crystal  case  theory  remark  bond distance R(Cl–Al) [angstrom]  interatomic distance of the Cl-Ru bond (adsorbate to substrate) [angstrom]  vertical distance above the highest heavy atom of the adsorbate-free surface [angstrom]
clean RuAl(110)  Cl atom (in CH3AlCl; bonded to Al, and to Ru of the surface) of reacted AlMeCl2 (split into CH3AlCl (on Ru) and Cl (on Al and Ru)), areal coverage of 1.00 per square nanometer  r²SCAN+rVV10  other products may be lower  2.26  2.50  2.6